Simulation summary

Crystal; Symmetry; Case; Method; Remark; Result
Y₂CdZrO₆; P2₁/c; +3% uniaxial strain along [100], other dimensions held; DFT-PBE; doubtful; energy difference ΔE with respect to the unstrained lattice 2.898 meV atom⁻¹
Nb3V2N5; Amm2; +1% biaxial strain in the (100) plane; PET-OMat-S (machine-learned potential); -; "energy difference ΔE with respect to the unstrained lattice 4.421 meV atom⁻¹; average of the two in-plane principal stresses (tension taken as positive) 6.761 GPa"
SiGe; Ama2; +1% uniaxial strain along [010]; Tersoff (force field); -; "energy difference ΔE with respect to the unstrained lattice 0.700 meV atom⁻¹; axial stress under uniaxial loading (tensile positive) 1.062 GPa"
orthorhombic distrontium silicide; Pnma; +1.5% biaxial strain in the (010) plane, other dimensions held; DFT-PBE; -; "energy difference ΔE with respect to the unstrained lattice 2.239 meV atom⁻¹; average of the two in-plane principal stresses (tension taken as positive) 0.936 GPa"
Si₂CGe; Pm; -2.25% biaxial strain in the (001) plane; PET-MAD-S 1.6 (machine-learned potential); -; "energy difference ΔE with respect to the unstrained lattice 14.13 meV atom⁻¹; average of the two in-plane principal stresses (tension taken as positive) -6.934 GPa"
ordered Zn₀.₅Cd₀.₅Te; P4̄m2; +3.6% biaxial strain in the (001) plane, other dimensions held; PBEsol+D3(BJ)+U; -; "energy difference ΔE with respect to the unstrained lattice 23.50 meV atom⁻¹; average of the two in-plane principal stresses (tension taken as positive) 3.273 GPa"
TaNbC; P3m1; -3% biaxial strain in the (11-20) plane; SevenNet-l3i5 (machine-learned potential); -; "energy difference ΔE with respect to the unstrained lattice 35.50 meV atom⁻¹; average of the two in-plane principal stresses (tension taken as positive) -13.55 GPa"
CuBiSCl₂; Cmcm; -1% uniaxial strain along [010]; MACE-MPA-0 (machine-learned potential); -; "energy difference ΔE with respect to the unstrained lattice 0.125 meV atom⁻¹; axial stress under uniaxial loading (tensile positive) -0.183 GPa"
Mo2SSe3; -; sheet, +4% uniaxial strain along a shortest lattice vector, other dimensions held; RPBE; -; "energy difference ΔE with respect to the unstrained lattice 15.07 meV atom⁻¹; uniaxial stress (tension positive) 3.731 N/m"
SnCuO₂; -; 2D sheet, -0.8% uniaxial strain along a shortest lattice vector; PET-OMat-S (machine-learned potential); -; "energy difference ΔE with respect to the unstrained lattice 0.327 meV atom⁻¹; uniaxial stress (tension positive) -0.361 N/m"
ordered HfSe₁.₇₅Te₀.₂₅; Pm; +3% biaxial strain in the (001) plane; PBE+D3(BJ); -; "energy difference ΔE with respect to the unstrained lattice 15.51 meV atom⁻¹; average of the two in-plane principal stresses (tension taken as positive) 3.224 GPa"
PtPdAu2; P2/m; -1.5% uniaxial strain along [100]; PET-MAD-S 1.6 (machine-learned potential); -; "energy difference ΔE with respect to the unstrained lattice 1.095 meV atom⁻¹; axial stress under uniaxial loading (tensile positive) -1.486 GPa"
ordered TiTaSi₁.₅Ge₀.₅; Pmm2; +3.6% biaxial strain in the (001) plane; MACE-MPA-0 (machine-learned potential); -; "energy difference ΔE with respect to the unstrained lattice 28.01 meV atom⁻¹; average of the two in-plane principal stresses (tension taken as positive) 7.778 GPa"
Mo₃SSe₃Te₂; -; 2D sheet, +0.5% biaxial strain in its plane; Stillinger-Weber (force field); -; "energy difference ΔE with respect to the unstrained lattice 0.610 meV atom⁻¹; mean in-plane 2D stress (positive = tensile) 0.588 N/m"
Pb₄SnSe₅; I4/mmm; +1.6% uniaxial strain along [001]; DFT-PBE; -; "energy difference ΔE with respect to the unstrained lattice 2.480 meV atom⁻¹; axial stress under uniaxial loading (tensile positive) 1.643 GPa"
Si₃C₅; P4̄3m; -2.25% biaxial strain in the (001) plane; DFT-r2SCAN; -; "energy difference ΔE with respect to the unstrained lattice 16.71 meV atom⁻¹; average of the two in-plane principal stresses (tension taken as positive) -13.34 GPa"
ordered Mg₀.₅Zn₀.₅In₂O₄; F4̄3m; -1% biaxial strain in the (001) plane; PET-OMat-S (machine-learned potential); -; "energy difference ΔE with respect to the unstrained lattice 1.386 meV atom⁻¹; average of the two in-plane principal stresses (tension taken as positive) -1.746 GPa"
beta-quartz silicon(IV) oxide; -; +1.5% biaxial strain in the (10-10) plane; Tersoff (force field); -; "energy difference ΔE with respect to the unstrained lattice 3.021 meV atom⁻¹; average of the two in-plane principal stresses (tension taken as positive) 2.264 GPa"
ordered GaP₀.₂₅As₀.₇₅; R3m; +1% biaxial strain in the (0001) plane; GFN1-xTB (tight binding); -; "energy difference ΔE with respect to the unstrained lattice 1.819 meV atom⁻¹; average of the two in-plane principal stresses (tension taken as positive) 1.214 GPa"
YTlOSe; Pmm2; +1.6% biaxial strain in the (010) plane; DFT-PBE; -; "energy difference ΔE with respect to the unstrained lattice 2.721 meV atom⁻¹; average of the two in-plane principal stresses (tension taken as positive) 0.953 GPa"
Nb₈CN₇; C2/m; -1% uniaxial strain along [100]; PET-OMAD-S (machine-learned potential); -; "energy difference ΔE with respect to the unstrained lattice 1.360 meV atom⁻¹; axial stress under uniaxial loading (tensile positive) -4.166 GPa"
ordered In₀.₂₅Ga₀.₇₅As; P4̄3m; +2.4% biaxial strain in the (001) plane, other dimensions held; HSE06+D3(BJ)-ATM; doubtful: it includes the strain energy of another functional's geometry; energy difference ΔE with respect to the unstrained lattice 25.56 meV atom⁻¹
Hf2CoPt3Si4; P-4m2; +1.5% biaxial strain in the (001) plane; MACE-MPA-0 (machine-learned potential); -; "energy difference ΔE with respect to the unstrained lattice 4.373 meV atom⁻¹; average of the two in-plane principal stresses (tension taken as positive) 2.965 GPa"
VNbO4; Cmmm; -1% uniaxial strain along [100]; CHGNet 0.3.0 (machine-learned potential); -; "energy difference ΔE with respect to the unstrained lattice 1.050 meV atom⁻¹; axial stress under uniaxial loading (tensile positive) -2.893 GPa"
SnSi2Ge3; Cc; -0.75% biaxial strain in the (001) plane; PET-MAD-S 1.6 (machine-learned potential); -; "energy difference ΔE with respect to the unstrained lattice 1.190 meV atom⁻¹; average of the two in-plane principal stresses (tension taken as positive) -1.126 GPa"
InGa3Sb4; P3m1; +1.5% biaxial strain in the (0001) plane; DFT-PBE; -; "energy difference ΔE with respect to the unstrained lattice 4.173 meV atom⁻¹; average of the two in-plane principal stresses (tension taken as positive) 1.352 GPa"
ordered Hf₀.₅Zr₀.₅S₂; -; 2D sheet, +6% biaxial strain in its plane; DFT-PBE; -; "energy difference ΔE with respect to the unstrained lattice 72.66 meV atom⁻¹; mean in-plane 2D stress (positive = tensile) 4.422 N/m"
SrMg2Bi2; P-3m1; -2.4% uniaxial strain along [11-20]; DFT (LDA); -; "energy difference ΔE with respect to the unstrained lattice 3.584 meV atom⁻¹; axial stress under uniaxial loading (tensile positive) -1.571 GPa"
2H-stannic sulfide; -; +0.75% shear strain between [11-20] and [0001]; PBE+D3(BJ); -; "energy difference ΔE with respect to the unstrained lattice 0.046 meV atom⁻¹; shearing stress 0.083 GPa"
Ge15Si; P3m1; +2.4% biaxial strain in the (0001) plane; GFN1-xTB (tight binding); -; "energy difference ΔE with respect to the unstrained lattice 11.55 meV atom⁻¹; average of the two in-plane principal stresses (tension taken as positive) 3.026 GPa"
ordered Hf₀.₇₅Ti₀.₂₅S₂; P2/m; -0.75% biaxial strain in the (001) plane; PET-OMAD-S+D3(BJ) (machine-learned potential); -; "energy difference ΔE with respect to the unstrained lattice 1.128 meV atom⁻¹; average of the two in-plane principal stresses (tension taken as positive) -1.249 GPa"
aluminium orthophosphate; I4̄; +2.4% uniaxial strain along [110]; MACE-MPA-0 (machine-learned potential); -; "energy difference ΔE with respect to the unstrained lattice 1.294 meV atom⁻¹; axial stress under uniaxial loading (tensile positive) 1.074 GPa"